- a-SiO<sub>2</sub> (4.1 OH/nm²), reaction [CHO2]* + Ru(tmm)(CO)3 → [CHO2]Ru(tmm)(CO)2* + CO (Ru(tmm)(CO)3 = tricarbonyl(trimethylenemethane)ruthenium) at a full inhibitor layer of HCOOH (bound by HCOOH + OH* → CHO2* + H2O; 4.1 per nm²), 1.45 nm² cell, gas at 10 Pa: transition-state theory on r2SCAN+rVV10 (remark: not checked against measurements; an unconfirmed saddle; one patch of a glass that a learned potential made; the separated products may be too high; the slab has a lower form; with estimated vibrations) log10 of the net rate per site in s⁻¹ at 150 °C, ignoring competing reactions -18.9, log10 of the net rate per site in s⁻¹ at 250 °C, ignoring competing reactions -15.6, log10 of the net rate per site in s⁻¹ at 350 °C, ignoring competing reactions -13.4